Calculated properties

| Formula | Symmetry | Functional | Remark | Formation energy [eV/atom] | experiment |
|---|---|---|---|---|---|
| KB3O5 | P21/c | rVV10 | - | -2.52 | K2B6O10 (phase not stated): formation enthalpy = -1107.4 kcal/mol (polycrystal, 298 K, solution calorimetry) |
| 1T-PdTe2 | - | BEEF-vdW | - | -0.28 | formation enthalpy = -75.75 kJ/mol (298.15 K, solution calorimetry) |
| ThOTe | P4/nmm | BEEF-vdW | it relaxed far from the starting structure | -2.64 | - |
| InTe | Fm-3m | optB88-vdW | - | -0.31 | InTe (I4/mcm): formation enthalpy = -17.2 kcal/mol (298 K) |